First-principles data

When RhPdBaGe2 in F222, orthorhombic (F222 site ordering) is calculated with MACE-MPA-0 (machine-learned potential), the cell volume per atom is 22.5 Å³/atom.